RPBE//rev-vdW-DF2 gives RuOF4 adsorbed on Ru(0001) precovered with 15.7 Zn per nm² (1.02 nm² cell) (remark: the same calculation in rev-vdW-DF2 missed its lab check on clean surfaces; an adsorbed state may be short-lived; it binds differently on the clean surface) a ΔE_ads relative to the clean surface (positive = weaker adsorption) of 1.34 eV.